First-principles data

crystal & space group & system & method & result \\
\hline
Mg$_{2}$Hg$_{2}$Zn$_{3}$CuS$_{8}$ & No. 6 & lattice parameters set to Mg$_{2}$Hg$_{2}$Zn$_{3}$CdS$_{8}$ values & DFT (PBEsol) & density of states within about 0.4 eV of the Fermi level 0.309 states/eV per atom \\
FeZn$_{6}$ & No. 225 & opposite spins on successive (111) layers & DFT (r2SCAN) & density of states within about 0.4 eV of the Fermi level 0.359 states/eV per atom; largest spin moment on one atom 2.306 μB; energy relative to the ferromagnetic start 54.83 meV per Fe atom \\